Computed values

monoclinic potassium palladium sulfide (K₂PdS₃) (C2/m)
functional: SevenNet-l3i5 (machine-learned potential)
heat of formation: -0.5 eV atom⁻¹

rhombohedral InGa₄P₂As₃ (R3m)
functional: DFT (PBEsol)
heat of formation: -0.3 eV atom⁻¹

monoclinic intermetallic Ca₂AuCu₃ (Cm)
functional: DFT (r2SCAN)
heat of formation: -0.3 eV atom⁻¹

tetragonal CuAuCdSnTe₄ (I-4)
functional: hybrid DFT (HSE06)
heat of formation: -0.3 eV atom⁻¹

trigonal TiPt₂S₂Se₄ (P3m1)
functional: r²SCAN+D3(BJ)-ATM
heat of formation: -0.8 eV atom⁻¹

tetragonal intermetallic Cd₂AgAu₅ (I4/mmm)
functional: DFT (r2SCAN)
heat of formation: -0.2 eV atom⁻¹

Mo4N3 (I4/mmm)
functional: PET-OMat-S (machine-learned potential)
heat of formation: -0.3 eV atom⁻¹

Sc3AlN (P63/mmc)
functional: DFT (PBEsol)
heat of formation: -1.0 eV atom⁻¹

trigonal zirconium molybdenum aluminum nitride (ZrMo₂AlN₄) (P3m1)
functional: AM05
remark: doubtful: it includes the strain energy of another functional's geometry
heat of formation: -0.6 eV atom⁻¹

tetragonal titanium zinc silicide (Ti₂ZnSi) (P4/mmm)
functional: DFT-LDA
heat of formation: -0.5 eV atom⁻¹

NaLiGa2Se4 (I-4)
functional: DFT (PBEsol)
heat of formation: -0.8 eV atom⁻¹

NiCuIn4 (P4/mmm)
functional: DFT (PBEsol)
heat of formation: -0.1 eV atom⁻¹

LiLa2AuO2Te2 (P-4m2)
functional: SevenNet-0 (machine-learned potential)
heat of formation: -2.1 eV atom⁻¹

Fe2Ni3 (I4/mmm)
functional: DFT (PBEsol)
heat of formation: 0.0 eV atom⁻¹

VTa2B2 (P4/mbm)
functional: DFT (r2SCAN)
heat of formation: -0.8 eV atom⁻¹

tetragonal Na₂TlPO₄ (I-42m)
functional: MACE-MPA-0 (machine-learned potential)
heat of formation: -2.1 eV atom⁻¹

Lu3NbN4 (Cmmm)
functional: hybrid DFT (HSE06)
heat of formation: -1.7 eV atom⁻¹

tetragonal In₇As₅Sb₂ (I-4m2)
functional: DFT-LDA
remark: doubtful: it includes the strain energy of another functional's geometry
heat of formation: -0.2 eV atom⁻¹

rhombohedral NaAgCaPbCl₆ (R3)
functional: r²SCAN+rVV10
heat of formation: -1.8 eV atom⁻¹

rhombohedral InGa₄Sb₃As₂ (R3m)
functional: DFT (r2SCAN)
heat of formation: -0.2 eV atom⁻¹

tetragonal vanadium molybdenum silicide (V₂MoSi) (P4₂/mmc)
functional: DFT (PBEsol)
heat of formation: -0.5 eV atom⁻¹

cubic lead titanium fluoride (PbTiF₆) (Fm-3m)
functional: vdW-DF-cx
heat of formation: -3.1 eV atom⁻¹

orthorhombic B₅N₃P₂ (Imm2)
functional: mBEEF
heat of formation: -0.6 eV atom⁻¹

tetragonal K₂CdGeSe₄ (I-4)
functional: DFT (PBEsol)
heat of formation: -0.8 eV atom⁻¹